Computed values

Compound & System & Theory & Mean d_Mg-O to the surface prior to the kick [Å] & Length of the Mg-Cl bond anchoring it to the surface prior to recoil [Å] & Bader charge on the kicked Mg atom before the kick [e] & Average QTAIM charge of the Cl atoms directly bonded to it before the impulse [e] & Average QTAIM charge of the O atoms directly bonded to it before the impulse [e] \\
\hline
bare MgO(100) modified by 2:1 Cl-for-O replacement (0.7/nm²) & recoil ejection of Mg from the surface, outward normal kick, Mg site with 4 Mg-O and 1 Mg-Cl bonds to the surface, 2.45 Å down from the uppermost atom, 1.41 nm² surface cell at 0 K & r2SCAN & 2.06 & 2.55 & 1.67 & -0.89 & -1.67 \\